ωB97M-V/C-PCM//B3LYP-D4 predicts that the aqueous cleavage of the Si-Si bond of SiH(OSiH3)(SiH3)-SiH3 (a cluster model of silicon's native oxide) by OH⁻ with N(CH3)4⁺ (3 further explicit waters, etchant at 1 mol/L, its parts already together, associative path) (remark: this method missed its lab check; in ωB97M-V/SMD it lies below a neighboring minimum, so is no barrier from that side) has a first transition-state free energy with respect to infinitely separated reactants (silicon–oxygen bond formation and hydrogen transfer, 25 °C) of 19.3 kJ mol⁻¹ and a Gibbs free energy of TS3 (H transfer) relative to the separated reactants at 25 °C of -17.5 kJ mol⁻¹.
r²SCAN+rVV10 with HSE06 band edges predicts that Li_{Mg} in ordered Mg0.75Cd0.25Te [P-43m] (ordered alloy, elemental reference states for all atomic chemical potentials) (remark: not checked against measurements) has a formation energy (E_F = E_g/2) of 0.52 eV and a most stable charge state with the Fermi level at midgap of -1 e.
RPBE//rev-vdW-DF2 predicts that the reaction 2 Co(acac)2(g) + 7 SiCl4(g) → Co2Si(s) + 6 SiCl2(g) + 6 C2H2(g) + 8 CO(g) + 16 HCl(g) (acac: acetylacetonate) (remark: this method missed its lab check, putting depositions too far uphill) has an E_elec(products) − E_elec(reactants) of 40.41 eV, a ΔG_rxn (200 °C, each gas at 1 bar) of 17.01 eV, a ΔG_rxn (300 °C, each gas at 1 bar) of 12.77 eV and a ΔG_rxn (400 °C, each gas at 1 bar) of 8.53 eV.
optB88-vdW//rev-vdW-DF2 gives CH2CCCCH(a) → CH2CCC(a) + CH(a), CoSi2(110), Co/Si termination (remark: the same calculation in rev-vdW-DF2 missed its lab check; the surface itself rearranges) an activation energy (E_a) relative to the adsorbed reactant state of 1.17 eV.
rev-vdW-DF2 on r²SCAN+rVV10 geometries predicts that one Si atom on free-standing monolayer h-BN with a four-atom hole (one B and its three neighbours) (remark: r2SCAN+rVV10 missed the one such barrier measured; bonds of the sheet break open; only between two bound sites, not for getting free; leaving the opening costs more; partly strain, at r2SCAN+rVV10's lattice constant) has a through-sheet diffusion barrier measured from the landing position of 1.54 eV.
RPBE//rev-vdW-DF2 gives the reaction NiCp(NO)* → Ni(cyclo[CCHCHCHCH])(NO)* + H* on Ni-terminated δ-Ni2Si(100) (axes b < a < c) (remark: an adsorbate's ring lies on the surface, and has nearly left its metal) an activation energy (E_a) relative to the adsorbed reactant state of 1.22 eV.
HSE06 predicts that Al on Si's site next to P on Si's site in Si2N2O [Cmc21] (in its lowest form at each charge) (remark: the supercell may bias an open shell's anisotropy; not checked against measurements) has a strain derivative of the defect formation energy, dE_f/dε, for biaxial tension in the (001) plane, q = +1, E_F at the VBM of 12 meV/% and a linear coefficient of E_f(ε) for uniaxial stress in the [100] direction, ε > 0 in tension, charge state +1, ε_F at the VBM of -4 meV/%.
r²SCAN-D4/SMD//B3LYP-D4 predicts that the NH3-assisted H2O2 oxidation of the Si-Si bond of the Si model cluster Si(SiH3)2F-SiH3 in aqueous solution (extra explicit H2O: 3, etchant: 1 M and preassociated, oxidation: multistep) (remark: this method missed its lab check; in ωB97M-V/SMD it lies below a neighboring minimum, so is no barrier from that side) has a first transition-state free energy with respect to infinitely separated reactants (silicon–oxygen bond formation and hydrogen transfer, 25 °C) of 20.5 kJ mol⁻¹.
RPBE//rev-vdW-DF2 gives Ru(acac)2(CO)2 adsorbed on Ru(10-15) precovered with 5.9 NH per nm² (1.69 nm² cell, acac: acetylacetonate) (remark: the same calculation in rev-vdW-DF2 missed its lab check on clean surfaces; the search may have missed a lower arrangement of the layer) a surface binding energy of the adsorbate, E_b (negative if bound) of 0.46 eV.
harmonic transition-state theory on RPBE//rev-vdW-DF2 gives splitting of SiH(CH3)3* into SiH(CH3)2* and CH3* on the (110) face of molybdenum with preadsorbed fluorine at 10.7 × 10¹⁴ cm⁻² (simulation cell of 1.12 nm² in the surface plane) (remark: the layer has a lower arrangement that the search missed; the layer rearranges into a higher form than its reference, and a lower one may exist; only an estimate, as no saddle converged; may be too fast, as any rise to the separated fragments isn't counted) a log10 of the probability of reaction per impinging gas molecule at 300 °C, provided the layer does not block it of -20.1.
r²SCAN gives the v_{Sb}–Si_{Sb} complex in zinc-blende GaSb [F-43m] (charge +2, Cs symmetry, local vibrational mode: the 3rd highest of 3, mainly a stretch of Ga-Si) a harmonic vibrational frequency of 319 cm-1, a vibrational wavenumber in the harmonic approximation using a cell with 64 sites and a single k point of 320 cm-1 and a wavenumber ν̃ in the harmonic approximation (Si-30 replacing Si-28 on the defect's Si site) of 311 cm-1.
DD-r²SCAN gives P on Ge's site next to a vacancy of Ge in zinc-blende SiGe [F-43m] (an ordered alloy, net spin 1 μB at charge 0 and 0 μB at charge -1) (remark: the same atoms are lower as another defect; it has rearranged away from the named sites; a lower electronic state was found; such values missed their lab check) a vertical PL energy, conduction band electron captured by the defect at q = 0 of 0.36 eV and an E_abs for hole photoemission to the valence band from q = 0 (vertical) of 0.74 eV.
harmonic transition-state theory on RPBE//rev-vdW-DF2 gives the reaction Al(CH3)3* + ZrF4* → Al(CH3)3F* + ZrF3* on Al-terminated D023-ZrAl3(110) (remark: the barrier may be too low, as DFT didn't follow the whole path) a 200 °C forward rate constant per site at unit coverages, log10(k/s⁻¹) of -1.0, a 300 °C forward rate constant per site at unit coverages, log10(k/s⁻¹) of 1.6, a 400 °C forward rate constant per site at unit coverages, log10(k/s⁻¹) of 3.4 and a log10(k_rev/s⁻¹) at 300 °C, per site at unit coverages of 5.7.
RPBE gives V [Im-3m] (in tension along [111], other stresses relaxed) a true stress σ at a tensile strain of 1% of 0.75 GPa, a true stress σ at a tensile strain of 2.5% of 2.15 GPa, a true stress σ at a tensile strain of 5% of 4.30 GPa, a true stress σ at a tensile strain of 7.5% of 5.35 GPa, a true stress σ at a tensile strain of 10% of 7.00 GPa and a true stress σ at a tensile strain of 12.5% of 9.97 GPa.
transition-state theory on PBEsol gives a Mo monomer at a close-packed step on Nb(110) (remark: the same calculation in r2SCAN+rVV10 missed its lab check on barriers; the adatom is metastable, as it's lower once it enters or rearranges the surface; the prefactor is assumed, and may be tenfold off) an exchange rate per path for step descent at 25 °C of 1.8e+09 s⁻¹, an exchange rate per path for step descent at 100 °C of 7.1e+09 s⁻¹, an exchange rate per path for step descent at 250 °C of 3.4e+10 s⁻¹ and an exchange rate per path for step descent at 400 °C of 8.2e+10 s⁻¹.
r²SCAN predicts that an In atom (bonded to 6 O; 3.81 Å from the defect) at interstitial H (charge -1; as H on metal; nearest metals In at 1.8 Å, In at 2.0 Å, Ga at 2.4 Å, Ga at 3.3 Å and Ga at 3.6 Å) in amorphous In-Ga oxide (In:Ga = 2:1) (remark: such values missed their lab check, which had only other elements; a learned potential made the glass; usually not the lowest form at this charge) has a ¹¹⁵In quadrupolar coupling constant C_Q of 189 MHz and an asymmetry η_Q of the quadrupole coupling tensor of 0.64.
HSE06 predicts that the C_{Si}–Al_{Si} complex in zinc-blende SiC (lowest-energy structure taken separately for each charge) (remark: not checked against measurements) has a V_rel (q = 0) of -6.2 Å^3, a lower bound over defect orientations of the formation energy change per unit tensile biaxial strain in the (001) plane, defect charge 0 of 81 meV/%, a largest (most positive or least negative) strain derivative of the formation energy among defect orientations, (001) biaxial tension, q = 0 of 139 meV/%, a dE_f/dε for uniaxial stress ∥ [110] (ε > 0 in tension, q = 0, min. over orientations) of 38 meV/% and a strain sensitivity of the defect formation energy under [110] uniaxial tensile stress, signed maximum over orientations (q = 0) of 90 meV/%.
r²SCAN predicts that Sb diffusion along the coincidence interface of Ru(0001) with Ti-terminated TiN(111) (matched at 16:13 surface cells, rotated by 13.9°, TiN strained by 0.3% and 0.3%) (remark: this method missed its lab check; an idealized interface) has an activation energy Q for diffusion parallel to [2-1-10], incl. any defect formation of 3.74 eV, an activation energy Q for diffusion parallel to [01-10], incl. any defect formation of 3.74 eV, an activation energy in the easiest direction minus the bulk value of -0.99 eV and a lowest grain-boundary diffusion activation energy relative to bulk, including the segregation energy of -1.86 eV.
rev-vdW-DF2 gives Hf(NH3)F(a) → HfF(a) + NH3(a), HfN(100), Hf/N termination a Hf-N separation at the saddle point for the dissociating bond of 3.75 Å, a magnitude of the TS imaginary frequency with the slab atoms held fixed of 228 cm-1, a net adsorbate charge at the transition state from Bader analysis of -0.21 e and a ZPE correction to E_a,fwd of -0.03 eV.
RPBE on rescaled r²SCAN geometries predicts that an unsupported Ø 1.08 nm nanowire with [100] axial orientation, made of ScAl [Pm-3m] (16-atom Al8Sc8 repeat unit) (remark: functionals differ widely on its moments; its moments gain little, and may vanish with more k-points) has a maximum magnetic moment per atomic site of 0.00 μ_B.
HSE06 ΔSCF on r²SCAN+rVV10 geometries gives a surface O atom (bonded to 2 Hf, and to B of the adsorbate; 0.1 Å below the adsorbate-free surface's top heavy atom) beside intact adsorbed BCl3 on fluorinated monoclinic HfO2(001), with 7.6 bridging F per nm² (coverage 0.95 per nm²) (remark: its lab check passed, but had no case like this; one of several forms of this termination; the surface is metastable, as it has a lower form; partly dissociated, with a bond stretched by over 18%) an O 1s BE (vs. E_vac of the adsorbate-free surface, one-point calibration to experiment) of 537.24 eV and an O 1s CLS relative to the substrate component of 0.76 eV.
transition-state theory with Eckart tunneling on ωB97M-V//ωB97X-D3(BJ) predicts that B(CH3)2(OCH3) + CH3OH → B(CH3)(OCH3)2 + CH4 (gas-phase protonolysis) (remark: this method missed its lab check on rates) has a log10 of the reaction efficiency k/k_coll at 100 °C in the high-pressure limit of -21.6, a log10 of the reaction efficiency k/k_coll at 200 °C in the high-pressure limit of -18.4, a log10 of the reaction efficiency k/k_coll at 300 °C in the high-pressure limit of -16.2 and a log10 of the reaction efficiency k/k_coll at 400 °C in the high-pressure limit of -14.6.
harmonic transition-state theory on optB88-vdW//rev-vdW-DF2 predicts that the reaction NiCp(NO)* + H* → Ni(NO)* + CpH* on Si-terminated NiSi2(111) precovered with 7.8 H per nm² (simulation cell of 1.15 nm² in the surface plane) (remark: the same calculation in rev-vdW-DF2 missed its lab check on clean surfaces' barriers; the layer rearranges into a higher form than its reference, and a lower one may exist; the surface itself rearranges; DFT didn't follow the whole path; may be too fast, as any rise to the separated fragments isn't counted) has a 200 °C forward rate constant per site at unit coverages, log10(k/s⁻¹) of 5.7, a 300 °C forward rate constant per site at unit coverages, log10(k/s⁻¹) of 6.9 and a 400 °C forward rate constant per site at unit coverages, log10(k/s⁻¹) of 7.8.
harmonic transition-state theory on optB88-vdW//rev-vdW-DF2 gives ligand detachment from adsorbed Ir(cyclo[C(CH2)CHCHCHCH])(cod) to form Ir(cod)* and cyclo[C(CH2)CHCHCHCH]* on Ir(100) (cod: 1,5-cyclooctadiene) (remark: the same calculation in rev-vdW-DF2 missed its lab check on barriers) a log10(k_rev/s⁻¹) at 300 °C, per site at unit coverages of -0.2.
HSE06 gives an In atom (bonded to 5 O at 2.08 to 2.18 Å; 2.5 Å from the defect's centre; 1.3 Å into the amorphous In2O3 from the interface) at an O vacancy with 2 N in place of 2 O beside it (charge +6; 1.3 Å into the amorphous In2O3 from the interface) in a stack of amorphous In2O3 with an amorphous HfO2 overlayer (remark: one small model of the interface; includes a wider rearrangement of the stack; an unsure alignment; atoms move off their sites) an indium partial atomic charge (IAO scheme, ground state) of 1.23 e.
r²SCAN gives W on Nb's site in NbB2 [P6/mmm] (remark: not checked against measurements; the ideal crystal is unstable in this method) a dissolution energy of W with elemental bulk W and Nb as reference states of 2.09 eV.
HSE06 gives Ru_{i} in BiSbTe3 [P2/m] (alloy with ordered site occupancies) a distance between Ru and its nearest neighbor Te in the +2 charge state of 2.70 Å, a distance between Ru and its nearest neighbor Sb in the +1 charge state of 2.72 Å, a distance between Ru and its nearest neighbor Sb in the 0 charge state of 2.62 Å and a distance between Ru and its nearest neighbor Sb in the -2 charge state of 2.46 Å.
HSE06 gives a vanadium atom occupying an Al lattice site in rhombohedral perovskite LaAlO3 (remark: less sure for a partly filled d or f shell; r2SCAN misplaces the host's 4f levels; the host's gap may be too narrow; this method missed its lab check) an ε(2+/+) − E_v of 1.62 eV, an E_c − ε(2+/+) of 3.85 eV, an ε(+/0) − E_v of 2.73 eV, an E_c − ε(+/0) of 2.75 eV, an ε(0/-) − E_v of 4.29 eV and an E_c − ε(0/-) of 1.19 eV.
HSE06 on r²SCAN geometries predicts that an In atom (with a share of the trapped electrons; neighbours O at 2.14, 2.22, 2.23 and 2.31 Å; nearest metal Ga at 2.74 Å; 2.18 Å from the defect) at an O vacancy (charge 0; the missing O was bonded to 1 In and 2 Ga; nearest metals Ga at 1.6 Å, Ga at 2.1 Å, In at 2.2 Å, Ga at 3.0 Å and Ga at 3.3 Å) in amorphous indium gallium oxide with an atomic In:Ga ratio of 1:5 (remark: such values missed their lab check, which had only other elements; a learned potential made the glass) has a ¹¹⁵In quadrupolar coupling constant C_Q of -322 MHz and an asymmetry η_Q of the quadrupole coupling tensor of 0.27.
r²SCAN on PBEsol geometries predicts that atomic site-swapping disorder in TiSi [Pnma] (LRO parameter η = 0.90 (η = 1 perfectly ordered, η = 0 random), spins initialized parallel) (remark: this functional tends to overestimate metals' moments; relaxed without spin) has a density of states at the Fermi level of 0.43 states/(eV atom) and an E − E_perfect per atom of 0.152 eV atom⁻¹.
r²SCAN gives the Br–vacancy complex in Pd [Fm-3m] (vacancies in thermal equilibrium, Br2 partial pressure of 1 bar, neglecting compound formation) (remark: not checked against measurements; run without spin, though r2SCAN would give the crystal moments) a base-10 logarithm of the solid solubility of bromine at 100 °C in atoms per matrix atom of -19.4, a base-10 logarithm of the solid solubility of bromine at 400 °C in atoms per matrix atom of -12.2 and a base-10 logarithm of the solid solubility of bromine at 800 °C in atoms per matrix atom of -8.8.
RPBE on rescaled r²SCAN geometries predicts that Cl trapped at a vacancy of B in HfB2 [P6/mmm] (Cl next to 1 B, including the vacancy's formation, Cl taken from Cl2 gas, removed B referred to the pure element) (remark: not checked against measurements) has an energy of solution ΔE_sol (ZPE not included) of 9.04 eV and a ZPE-corrected solution energy (ZPE from r2SCAN) of 9.09 eV.